Calculations on a tungsten ditelluride/molybdenum sulfide selenide heterobilayer with r²SCAN+rVV10 with HSE06 band edges (remark: this method failed a lab check: barrier for holes) yield a valence band offset of MoSeS with respect to WTe₂ of -1.49 eV. Calculations on HfS2 on MoSi2N4 with r²SCAN+rVV10 with HSE06 band edges (remark: this method failed a lab check: barrier for holes) yield a valence band offset of MoSi₂N₄ with respect to HfS₂ of 0.929 eV. Calculations on a magnesium chloride/tin diselenide heterobilayer with r²SCAN+rVV10 with HSE06 band edges (remark: this method failed a lab check: barrier for holes) yield a valence band offset of SnSe₂ with respect to MgCl₂ of 2.70 eV. With r²SCAN+rVV10 with HSE06 band edges, we obtain for a Mo₀.₂₅W₀.₇₅Se₂/platinum diselenide heterobilayer (remark: this method failed a lab check: barrier for holes) a valence band offset of PtSe₂ with respect to Mo₀.₂₅W₀.₇₅Se₂ of -0.472 eV. With r²SCAN+rVV10 with HSE06 band edges, we obtain for a MoTeS/hafnium diselenide heterobilayer (remark: this method failed a lab check: barrier for holes) a valence band offset of HfSe₂ with respect to MoTeS of 0.341 eV. With r²SCAN+rVV10 with HSE06 band edges, we obtain for HfNBr on SnSb2Te4 (remark: this method failed a lab check: barrier for holes) a valence band offset of SnSb₂Te₄ with respect to HfNBr of 2.01 eV. Calculations on a zirconium disulfide/Mo₀.₅W₀.₅Se₂ heterobilayer with r²SCAN+rVV10 with HSE06 band edges (remark: this method failed a lab check: barrier for holes) yield a valence band offset of Mo₀.₅W₀.₅Se₂ with respect to ZrS₂ of 1.48 eV. Calculations on an indium oxychloride/WTeSe heterobilayer with r²SCAN+rVV10 with HSE06 band edges (remark: this method failed a lab check: barrier for holes) yield a valence band offset of WTeSe with respect to InOCl of 3.27 eV. With r²SCAN+rVV10 with HSE06 band edges, we obtain for HfS2 on SnSe2 (remark: this method failed a lab check: barrier for holes) a valence band offset of SnSe₂ with respect to HfS₂ of 0.358 eV. With r²SCAN+rVV10 with HSE06 band edges, we obtain for a lanthanum oxychloride/bismuth selenide heterobilayer (remark: this method failed a lab check: barrier for holes) a valence band offset of Bi₂Se₃ with respect to LaOCl of 1.73 eV. With r²SCAN+rVV10 with HSE06 band edges, we obtain for a MoTeSe/hafnium disulfide heterobilayer (remark: this method failed a lab check: barrier for holes) a valence band offset of HfS₂ with respect to MoTeSe of -1.06 eV. With r²SCAN+rVV10 with HSE06 band edges, we obtain for WSTe on MoS2 (remark: this method failed a lab check: barrier for holes) a valence band offset of MoS₂ with respect to WSTe of -1.53 eV. Calculations on BiOCl on GaTe with r²SCAN+rVV10 with HSE06 band edges (remark: this method failed a lab check: barrier for holes) yield a valence band offset of GaTe with respect to BiOCl of 2.56 eV. Calculations on a PtSSe/platinum disulfide heterobilayer with r²SCAN+rVV10 with HSE06 band edges (remark: this method failed a lab check: barrier for holes) yield a valence band offset of PtS₂ with respect to PtSSe of -0.800 eV. With r²SCAN+rVV10 with HSE06 band edges, we obtain for a tin monoxide/In2Se3-oct heterobilayer (remark: this method failed a lab check: barrier for holes) a valence band offset of In₂Se₃-oct with respect to SnO of -0.556 eV. Calculations on a zirconium nitride iodide/tin diselenide heterobilayer with r²SCAN+rVV10 with HSE06 band edges (remark: this method failed a lab check: barrier for holes) yield a valence band offset of SnSe₂ with respect to ZrNI of -1.12 eV.